Computed values

We ran transition-state theory on RPBE with PBEsol's prefactor on a Pt monomer on Rh(110) (remark: the same calculation in r2SCAN+rVV10 missed its lab check on barriers) and found that its hopping rate per path in the easiest direction at 25 °C is 2.3 s⁻¹, its hopping rate per path in the easiest direction at 100 °C is 550 s⁻¹, its hopping rate per path in the easiest direction at 250 °C is 280000 s⁻¹ and its hopping rate per path in the easiest direction at 400 °C is 8.8e+06 s⁻¹.

When the Sn monomer on monolayer MoTe2 is calculated with transition-state theory on HSE06//r²SCAN+rVV10 (remark: the same calculation in r2SCAN+rVV10 missed its lab check on barriers; functionals disagree on its spin; the prefactor is assumed, and may be tenfold off), the hopping rate per path in the easiest direction at 25 °C is 1e+11 s⁻¹ and the hopping rate per path in the easiest direction at 100 °C is 3e+11 s⁻¹.

When a single Au adatom on a 3% biaxially stretched Au(111) surface is calculated with transition-state theory on RPBE with r²SCAN+rVV10's prefactor (remark: not checked against measurements), the hopping rate per path in the easiest direction at 25 °C is 5.6e+09 s⁻¹, the hopping rate per path in the easiest direction at 100 °C is 1.8e+10 s⁻¹ and the hopping rate per path in the easiest direction at 250 °C is 6.6e+10 s⁻¹.

We ran transition-state theory on rev-vdW-DF2 with r²SCAN+rVV10's prefactor on an isolated Pd adatom on the bare GaAs(110) surface (remark: the same calculation in r2SCAN+rVV10 missed its lab check on barriers; it lies within the top layers, so is no ordinary adatom) and found that its hopping rate per path in the easiest direction at 25 °C is 31000 s⁻¹, its hopping rate per path in the easiest direction at 100 °C is 1.1e+06 s⁻¹, its hopping rate per path in the easiest direction at 250 °C is 6.7e+07 s⁻¹ and its hopping rate per path in the easiest direction at 400 °C is 6.4e+08 s⁻¹.